## RhNiP (space group P6̄2m, no. 189), (101̄0) face, 10.2 Å thick
GGA-PBEsol results
work function: 5.02 eV